formula	symmetry	method	result
LaNpRb2Se4	No. 10	r²SCAN+rVV10	minimum Np–Se interatomic distance 2.97 angstrom; minimum La–Se interatomic distance 3.02 angstrom; minimum Rb–Se interatomic distance 3.43 angstrom
Mo2Se2Te4W	No. 187	r²SCAN+rVV10	minimum W–Se interatomic distance 2.57 angstrom; minimum Mo–Te interatomic distance 2.70 angstrom
Ag2LiO4V	No. 82	r2SCAN	minimum V–O interatomic distance 1.72 angstrom; minimum Li–O interatomic distance 1.93 angstrom; minimum Ag–O interatomic distance 2.33 angstrom
Ag3Br2Cl4	No. 12	r²SCAN+rVV10	shortest Br–Br bond length 2.35 angstrom; minimum Ag–Cl interatomic distance 2.43 angstrom
HoIn3	No. 221	r2SCAN	minimum Ho–In interatomic distance 3.24 angstrom
CoDySn2	No. 2	r2SCAN	minimum Co–Sn interatomic distance 2.47 angstrom; minimum Dy–Sn interatomic distance 3.12 angstrom
Pt2Si3W	No. 26	r2SCAN	minimum Pt–Si interatomic distance 2.39 angstrom; minimum W–Si interatomic distance 2.54 angstrom
C16H28CuN4O14	No. 2	r²SCAN+rVV10	minimum H–O interatomic distance 0.97 angstrom; minimum N–H interatomic distance 1.04 angstrom; minimum H–C interatomic distance 1.08 angstrom; minimum C–O interatomic distance 1.25 angstrom; minimum N–C interatomic distance 1.34 angstrom; shortest C–C bond length 1.39 angstrom
AgAl7La2	No. 115	r2SCAN	shortest Al–Al bond length 2.55 angstrom; minimum Ag–Al interatomic distance 2.63 angstrom; minimum La–Al interatomic distance 3.32 angstrom
C4H8ClNO2S	No. 14	r²SCAN+rVV10	minimum H–O interatomic distance 0.98 angstrom; minimum C–H interatomic distance 1.08 angstrom; minimum C–O interatomic distance 1.30 angstrom; minimum C–N interatomic distance 1.34 angstrom; minimum C–S interatomic distance 1.69 angstrom; minimum H–Cl interatomic distance 2.09 angstrom
Na3Sc3RuO8	R-3m	r2SCAN	minimum Ru–O interatomic distance 2.03 angstrom; minimum Sc–O interatomic distance 2.11 angstrom; minimum Na–O interatomic distance 2.42 angstrom
AmO3Rb	No. 221	r2SCAN	minimum Am–O interatomic distance 2.14 angstrom; minimum Rb–O interatomic distance 3.02 angstrom
BeF4KNa	No. 11	r2SCAN	minimum Be–F interatomic distance 1.53 angstrom; minimum Na–F interatomic distance 2.31 angstrom; minimum K–F interatomic distance 2.56 angstrom
Cu6Ga	No. 148	r2SCAN	shortest Cu–Cu bond length 2.46 angstrom; minimum Cu–Ga interatomic distance 2.51 angstrom
Na5S6Ti2	No. 15	r2SCAN	minimum Ti–S interatomic distance 2.25 angstrom; minimum Na–S interatomic distance 2.76 angstrom
Ca3Ga4Ni4	No. 217	r2SCAN	minimum Ni–Ga interatomic distance 2.32 angstrom; minimum Ca–Ga interatomic distance 3.01 angstrom